First-principles data

Na2GeSeS2 [Cmc2_1, no. 36] / r²SCAN / theoretical density 2.75 g/cm^3 / signed distance to the hull of all other phases (positive above) 41 meV per atom / cohesive energy Ec 3.34 eV atom⁻¹
Mg12Pt9Zn4 [F-43m, no. 216] / r²SCAN / theoretical density 9.12 g/cm^3 / signed distance to the hull of all other phases (positive above) 45 meV per atom / cohesive energy Ec 3.80 eV atom⁻¹ / total DOS at the Fermi energy 0.27 per eV per atom
Ba16GdSc14AlO40 [Pm] / r²SCAN / theoretical density 5.38 g/cm^3 / signed distance to the hull of all other phases (positive above) 40 meV per atom / cohesive energy Ec 6.31 eV atom⁻¹
Ni3Mo4O15 [P-1] / r2SCAN+U+rVV10 / theoretical density 5.44 g/cm^3 / signed distance to the hull of all other phases (positive above) 39 meV per atom
ZnSnP2 (zinc tin phosphide) [Pmc2_1, no. 26] / r²SCAN / theoretical density 4.52 g/cm^3 / signed distance to the hull of all other phases (positive above) 11 meV per atom / cohesive energy Ec 3.14 eV atom⁻¹ [experimental value: ZnSnP2 (chalcopyrite, I-42d): density 4.53 g/cm³ (from lattice constants)]
FeCo4Al3 [P4/mmm] / r²SCAN / theoretical density 6.77 g/cm^3 / signed distance to the hull of all other phases (positive above) 30 meV per atom / cohesive energy Ec 4.73 eV atom⁻¹ / total DOS at the Fermi energy 0.27 per eV per atom
Mg4Se3S [Pm-3m, no. 221] / r2SCAN+rVV10 / theoretical density 3.88 g/cm^3 / signed distance to the hull of all other phases (positive above) 16 meV per atom / cohesive energy Ec 3.82 eV atom⁻¹
BaAl4 [I4/mmm, no. 139] / PBEsol / theoretical density 3.55 g/cm^3 / signed distance to the hull of all other phases (positive above) -90 meV per atom / total DOS at the Fermi energy 0.26 per eV per atom [experimental value: density 3.54 g/cm³ (X-ray density)]
Gd2Pd2O7 [P2_1, no. 4] / r²SCAN / theoretical density 7.88 g/cm^3 / signed distance to the hull of all other phases (positive above) 118 meV per atom / cohesive energy Ec 5.24 eV atom⁻¹
Ba2CBi [Cc, no. 9] / r²SCAN / theoretical density 5.85 g/cm^3 / signed distance to the hull of all other phases (positive above) 50 meV per atom / cohesive energy Ec 4.25 eV atom⁻¹
MnV4O8(AsO4)3 [P-4, no. 81] / r2SCAN+rVV10 / theoretical density 4.16 g/cm^3 / signed distance to the hull of all other phases (positive above) 53 meV per atom / cohesive energy Ec 5.10 eV atom⁻¹
Ag2HgSiO4 [Fmm2] / r2SCAN+rVV10 / theoretical density 7.48 g/cm^3 / signed distance to the hull of all other phases (positive above) 81 meV per atom / cohesive energy Ec 4.16 eV atom⁻¹
K40Cu7PO16Se8 [Fmm2] / r²SCAN / theoretical density 2.49 g/cm^3 / signed distance to the hull of all other phases (positive above) 48 meV per atom / cohesive energy Ec 3.07 eV atom⁻¹
Mg17Zn5Ga2Se24 [Pm, no. 6] / HSEsol / theoretical density 3.83 g/cm^3
CsRbLa2Th2Ti2O12 [P-4] / r²SCAN / theoretical density 6.97 g/cm^3 / signed distance to the hull of all other phases (positive above) 142 meV per atom / cohesive energy Ec 6.61 eV atom⁻¹
NaV2O5 [P2_1/m, no. 11] / PBEsol / theoretical density 2.73 g/cm^3 / signed distance to the hull of all other phases (positive above) 11 meV per atom [experimental value: NaV2O5 (α', Pmn21): density 3.47 g/cm³ (X-ray density from lattice constants)]
Bi2SeS2 [Pnma] / r2SCAN+rVV10 / theoretical density 7.00 g/cm^3 / signed distance to the hull of all other phases (positive above) 13 meV per atom / cohesive energy Ec 3.23 eV atom⁻¹
Y16Zr21N40 [R-3m, no. 166] / PBEsol / theoretical density 6.39 g/cm^3 / signed distance to the hull of all other phases (positive above) 38 meV per atom / total DOS at the Fermi energy 0.16 per eV per atom
perovskite lanthanum scandate / PBEsol / theoretical density 5.89 g/cm^3 / signed distance to the hull of all other phases (positive above) -53 meV per atom [experimental value: density 5.786 g/cm³ (perovskite, from unit-cell volume)]
Hf2Nb4Ge6Sb5Te [P4/nmm] / r²SCAN / theoretical density 8.69 g/cm^3 / signed distance to the hull of all other phases (positive above) 2 meV per atom / cohesive energy Ec 4.72 eV atom⁻¹ / total DOS at the Fermi energy 0.20 per eV per atom
Rb12Sc3In11O26 [R3] / r²SCAN / theoretical density 5.85 g/cm^3 / signed distance to the hull of all other phases (positive above) 38 meV per atom / cohesive energy Ec 4.30 eV atom⁻¹
Sr16Zr7TeO32 [P1, no. 1] / r2SCAN0 / theoretical density 5.19 g/cm^3 / signed distance to the hull of all other phases (positive above) 64 meV per atom
Cr16SiB15 [Amm2, no. 38] / PBEsol / theoretical density 6.33 g/cm^3 / total DOS at the Fermi energy 0.67 per eV per atom
zinc-blende AlAs [F-43m] / r²SCAN / theoretical density 3.70 g/cm^3 / cohesive energy Ec 3.86 eV atom⁻¹ [experimental value: density 3.79 g/cm³ (298 K), cohesive energy 3.78 eV per atom]
ZnMo2O4 [Pbcm, no. 57] / r2SCAN+U / theoretical density 6.18 g/cm^3
Cs2TiO3 (cesium metatitanate) [Cmcm, no. 63] / r2SCAN+rVV10 / theoretical density 4.38 g/cm^3 / signed distance to the hull of all other phases (positive above) 23 meV per atom / cohesive energy Ec 5.16 eV atom⁻¹
Ca3MgSnTe5 [R-3m, no. 166] / r2SCAN+rVV10 / theoretical density 4.87 g/cm^3 / signed distance to the hull of all other phases (positive above) 21 meV per atom / cohesive energy Ec 3.84 eV atom⁻¹
Cs3SbS4 (cesium tetrathioantimonate) [Pnma, no. 62] / r2SCAN+rVV10 / theoretical density 3.76 g/cm^3 / signed distance to the hull of all other phases (positive above) -69 meV per atom / cohesive energy Ec 3.30 eV atom⁻¹
Fe2TaGe [Fm-3m, no. 225] / r²SCAN / theoretical density 11.64 g/cm^3 / signed distance to the hull of all other phases (positive above) 108 meV per atom / cohesive energy Ec 5.40 eV atom⁻¹ / total DOS at the Fermi energy 0.26 per eV per atom
Cs2Cu2TiSnO6 [P2_1/m, no. 11] / r2SCAN+rVV10 / theoretical density 4.83 g/cm^3 / signed distance to the hull of all other phases (positive above) 107 meV per atom / cohesive energy Ec 4.79 eV atom⁻¹
Mg2HgCd2Au2I12 [P2_1/m, no. 11] / r²SCAN / theoretical density 5.44 g/cm^3 / cohesive energy Ec 2.13 eV atom⁻¹
Ga14RuSiN16 [Cm, no. 8] / r²SCAN / theoretical density 6.07 g/cm^3 / signed distance to the hull of all other phases (positive above) 134 meV per atom / cohesive energy Ec 4.51 eV atom⁻¹